DFT results

r²SCAN gives tetragonal Al5Ni in P4/mmm an electronic DOS in a window of about ±0.2 eV centered on the Fermi energy of 0.355 states/eV per atom.
optB88-vdW predicts that trigonal Sc2PdAl6 in P-3m1 has an electronic DOS in a window of about ±0.2 eV centered on the Fermi energy of 0.496 states/eV per atom.
optB88-vdW predicts that half-Heusler MgPtSb in F-43m has an electronic DOS in a window of about ±0.2 eV centered on the Fermi energy of 0.415 states/eV per atom, a Fermi-surface average of v_F of 8.021 10⁵ m/s, a polarization-averaged intraband plasma energy of 6.108 eV and a direction-averaged resistivity scaling figure of merit (ρ_0λ) of 11.59 10⁻¹⁶ Ω m².
rev-vdW-DF2 predicts that rhombohedral HfNbMo3 in R3m (on the lattice of TaNbMo3) has an electronic DOS in a window of about ±0.2 eV centered on the Fermi energy of 0.680 states/eV per atom.
r²SCAN+rVV10 gives hexagonal MgScCu in P-62m an electronic DOS in a window of about ±0.2 eV centered on the Fermi energy of 0.841 states/eV per atom.
r²SCAN predicts that ZnSnSe in P3m1 has an electronic DOS in a window of about ±0.2 eV centered on the Fermi energy of 0.332 states/eV per atom and a Fermi-surface average of v_F of 8.363 10⁵ m/s.
optB88-vdW gives tetragonal SrCuIn2Ge in I4mm an electronic DOS in a window of about ±0.2 eV centered on the Fermi energy of 0.252 states/eV per atom.
PBEsol predicts that orthorhombic La2PdGa in Amm2 has an electronic DOS in a window of about ±0.2 eV centered on the Fermi energy of 1.123 states/eV per atom, a Fermi-surface average of v_F of 2.332 10⁵ m/s, a G_Hill of 8.87 GPa, a VRH Young's modulus of 25.40 GPa, a polarization-averaged intraband plasma energy of 2.970 eV and a direction-averaged resistivity scaling figure of merit (ρ_0λ) of 15.72 10⁻¹⁶ Ω m².